DFT results

Crystal  Space group  Theory  Average DOS within approximately ±0.4 eV of the Fermi level [states/eV per atom]
LaY14Zr  P4/mmm  mTASK  1.400